Task: estimate the rev-vdW-DF2//r²SCAN+rVV10 result for Si₂Cl₆ on clean Si(100)-p(2×2) with buckled dimers (coverage 0.85 per nm², reacted: split into Si2Cl5 (on Si) and Cl (on Si), 1 Si-Cl bond opened) (remark: the same calculation in r2SCAN+rVV10 missed its lab check; other products may be lower).
Answer: reactive adsorption energy from the gas (negative if exothermic) -2.65 eV

Task: estimate the r²SCAN+rVV10 result for clean AlN(101̄0) with adsorbed AlCl₃ (coverage 1.08 per nm², reacted: split into AlCl2 (on Al and N) and Cl (on Al), 1 Al-Cl bond opened) (remark: not checked against measurements; counts from the monomer, though the vapour can be largely dimers; other products may be lower).
Answer: reactive adsorption energy from the gas (negative if exothermic) -4.37 eV

Q: What does RPBE-D3//r²SCAN+rVV10 give for SF₄ adsorbate on a hydroxylated monoclinic ZrO₂(1̄11) surface with a bridging OH coverage of 4.5 per nm² (coverage 0.75 per nm², reacted: split into SF3 (on O and Zr) and F (on Zr), 1 S-F bond opened) (remark: not checked against measurements; other products may be lower)?
A: The reactive adsorption energy from the gas (negative if exothermic) is -0.87 eV.

Q: What does RPBE-D3//r²SCAN+rVV10 give for SiMe2(NMe2)2 adsorbed on bare β-Ga2O3(010) (coverage 0.73 per nm², reacted: split into SiC4H12N (on Ga and O) and C2H6N (on Ga), 1 Si-N bond opened) (remark: not checked against measurements; the surface is metastable, as it has a lower form; other products may be lower)?
A: The reactive adsorption energy from the gas (negative if exothermic) is -3.45 eV.

Task: estimate the RPBE-D3//r²SCAN+rVV10 result for atomic F adsorbed on α-cristobalite SiO2(101) with 4.9 OCH3 per nm² (coverage 0.61 per nm², reacted: HF (with H from the surface, unbound)) (remark: not checked against measurements; other products may be lower).
Answer: reactive adsorption energy from the gas (negative if exothermic) -2.09 eV

Q: What does r²SCAN+rVV10 give for Si₂H₆ adsorbed on W(110)-(2×1)-O with 0.5 ML O in threefold hollows (coverage 0.88 per nm², reacted: split into Si2H5 (on W) and H (on W), 1 Si-H bond opened) (remark: not checked against measurements; other products may be lower)?
A: The reactive adsorption energy from the gas (negative if exothermic) is -2.29 eV.

Task: estimate the rev-vdW-DF2//r²SCAN+rVV10 result for GeH₄ on bare C-type (bixbyite) In₂O₃(111) (coverage 0.56 per nm², reacted: split into GeH3 (on O) and H (on O), 1 Ge-H bond opened) (remark: not checked against measurements; electrons probably enter the slab's conduction band, so it's sensitive to the cell and method; other products may be lower).
Answer: reactive adsorption energy from the gas (negative if exothermic) -1.08 eV

Q: What does rev-vdW-DF2 give for C₂H₄ adsorbed on the clean Mo(110) surface (coverage 0.89 per nm², reacted: split into C2H2 (on Mo) and 2 × H (on Mo), 2 C-H bonds opened) (remark: the same calculation in r2SCAN+rVV10 missed its lab check; other products may be lower)?
A: The reactive adsorption energy from the gas (negative if exothermic) is -3.00 eV.

Q: What does rev-vdW-DF2 give for distorted cubic TaN(100), bare, with adsorbed NF₃ (coverage 0.65 per nm², reacted: split into N (on Ta) and 3 × F (on Ta), 3 F-N bonds opened) (remark: the same calculation in r2SCAN+rVV10 missed its lab check; the thin slab distorts; the surface is metastable, as it has a lower form)?
A: The reactive adsorption energy from the gas (negative if exothermic) is -13.06 eV.

Q: What does ωB97M-V//r²SCAN+rVV10 give for Hf(NMe2)4 adsorbed on hydroxylated anatase TiO2(001), with 4.7 terminal OH per nm² (coverage 0.78 per nm², reacted: HfC8H25N4 (with H from the surface, on O and Ti)) (remark: not checked against measurements; the real surface's reconstruction is left out; other products may be lower)?
A: The reactive adsorption energy from the gas (negative if exothermic) is -2.76 eV.

Task: estimate the r²SCAN+rVV10 result for ZnMe2 adsorbed on Si0.5Ge0.5(100)-(2×1), with one H on each dimer atom (coverage 0.82 per nm², reacted: split into ZnCH3 (on Ge) and CH3 (on Si), 1 Zn-C bond opened) (remark: not checked against measurements; one random arrangement of the alloy; other products may be lower).
Answer: reactive adsorption energy from the gas (negative if exothermic) -0.78 eV

Q: What does rev-vdW-DF2 give for SiH₃(NiPr₂)/CoSi₂(111), clean surface, Si-Co-Si trilayer termination (coverage 0.91 per nm², reacted: split into SiC6H16N (on Co and Si) and H (on Co and Si), 1 Si-H bond opened) (remark: not checked against measurements; other products may be lower)?
A: The reactive adsorption energy from the gas (negative if exothermic) is -1.79 eV.

Task: estimate the r²SCAN+rVV10 result for SiH3Cl adsorbed on bare Ru(0001) (coverage 0.99 per nm², reacted: split into SiCl (on Ru) and 3 × H (on Ru), 3 Si-H bonds opened) (remark: this method missed its lab check).
Answer: reactive adsorption energy from the gas (negative if exothermic) -3.97 eV

Q: What does RPBE-D3//r²SCAN+rVV10 give for SiHMe3 adsorbed on bare amorphous InGaZnO4 (coverage 0.86 per nm², reacted: split into SiC3H9 (on O) and H (on O), 1 Si-H bond opened) (remark: not checked against measurements; electrons probably enter the slab's conduction band, so it's sensitive to the cell and method; one small patch, and a learned potential made the glass; other products may be lower)?
A: The reactive adsorption energy from the gas (negative if exothermic) is -1.85 eV.

Task: estimate the rev-vdW-DF2 result for Al(CH3)3 adsorbed on the bare Nb(110) surface (coverage 0.81 per nm², reacted: split into AlC2H6 (on Nb) and CH3 (on Nb), 1 Al-C bond opened) (remark: the same calculation in r2SCAN+rVV10 missed its lab check; counts from the monomer, though the vapour can be largely dimers; other products may be lower).
Answer: reactive adsorption energy from the gas (negative if exothermic) -2.15 eV

Task: estimate the RPBE-D3//r²SCAN+rVV10 result for NH on clean Ge(100)-p(2×2) with buckled dimers (coverage 0.78 per nm², reacted: its N on 2 Ge, inserted into a surface bond, and in the surface 1 Ge-Ge bond opened) (remark: the same calculation in r2SCAN+rVV10 missed its lab check; other products may be lower).
Answer: reactive adsorption energy from the gas (negative if exothermic) -3.73 eV

Q: What does RPBE give for Br2 adsorbed on bare Rh(111) (coverage 1.01 per nm², reacted: split into 2 × Br (on Rh), 1 Br-Br bond opened) (remark: the same calculation in r2SCAN+rVV10 missed its lab check)?
A: The reactive adsorption energy from the gas (negative if exothermic) is -3.31 eV.

Q: What does r²SCAN+rVV10 give for Cl₂/α-Al₂O₃(0001) (clean surface) (coverage 0.73 per nm², reacted: split into Cl (on O) and Cl (on Al), 1 Cl-Cl bond opened) (remark: not checked against measurements; other products may be lower)?
A: The reactive adsorption energy from the gas (negative if exothermic) is -0.97 eV.

Task: estimate the HSE06-D3//r²SCAN+rVV10 result for AlMe2(OiPr) adsorbed on hydroxylated rutile SnO2(110), with 4.7 terminal OH and 4.7 bridging OH per nm² (coverage 0.78 per nm², reacted: AlC5H14O (with H from the surface, on O)) (remark: not checked against measurements; depends on the slab's thickness; counts from the monomer, though the vapour can be largely dimers).
Answer: reactive adsorption energy from the gas (negative if exothermic) -2.38 eV

Q: What does HSE06-D3//r²SCAN+rVV10 give for ZnEt2 adsorbed on bare GaN(10-10) (coverage 0.55 per nm², reacted: split into ZnC2H5 (on N) and C2H5 (on Ga), 1 Zn-C bond opened) (remark: not checked against measurements; other products may be lower)?
A: The reactive adsorption energy from the gas (negative if exothermic) is -2.93 eV.

Q: What does HSE06-D3//r²SCAN+rVV10 give for NH2 adsorbed on amorphous HfO2 with 6.7 OH per nm² (coverage 0.84 per nm², reacted: NH3 (with H from the surface, on Hf)) (remark: not checked against measurements; one small patch, and a learned potential made the glass; other products may be lower)?
A: The reactive adsorption energy from the gas (negative if exothermic) is -0.98 eV.

Q: What does ωB97M-V//r²SCAN+rVV10 give for ZnEt2 adsorbed on bare β-Si3N4(0001) (coverage 0.67 per nm², reacted: split into ZnC2H5 (on N and Si) and C2H5 (on Si), 1 Zn-C bond opened) (remark: not checked against measurements; the surface is metastable, as it has a lower form; other products may be lower)?
A: The reactive adsorption energy from the gas (negative if exothermic) is -4.51 eV.

Q: What does r²SCAN+rVV10 give for AlHMe2 adsorbed on TiN(111), with a full layer of NH in the places of the next N (coverage 1.08 per nm², reacted: split into AlC2H6 (on N) and H (on N), 1 Al-H bond opened) (remark: not checked against measurements; an idealized termination; counts from the monomer, though the vapour can be largely dimers; other products may be lower)?
A: The reactive adsorption energy from the gas (negative if exothermic) is -1.47 eV.

Task: estimate the HSE06-D3//r²SCAN+rVV10 result for AlMe3 adsorbed on InP(100)-(2×2), ending in P dimers with one H each (coverage 0.72 per nm², reacted: split into AlC2H6 (on P) and CH3 (on P), 1 Al-C bond opened) (remark: not checked against measurements; counts from the monomer, though the vapour can be largely dimers; other products may be lower).
Answer: reactive adsorption energy from the gas (negative if exothermic) -2.38 eV